DFT results

reaction Ru(chd)(CO)3* + O* → Ru(chd)(CO)2* + CO2* on Ru(10-15) precovered with 5.9 O per nm², 1.69 nm² cell, chd: 1,3-cyclohexadiene
functional: harmonic transition-state theory on RPBE//rev-vdW-DF2
remark: a ligand is bound by another atom than usual; the layer rearranges into a higher form than its reference, and a lower one may exist; an adsorbed state may be short-lived; the barrier may be far too high, as the path may not begin at the reactant's lowest pose; the search may have missed a lower arrangement of the layer; may be too fast, as any rise to the separated fragments isn't counted
log10 of the forward rate constant in s⁻¹ (200 °C, per site at unit coverages): -3.0
log10 of the forward rate constant in s⁻¹ (300 °C, per site at unit coverages): -0.1
log10 of the forward rate constant in s⁻¹ (400 °C, per site at unit coverages): 1.9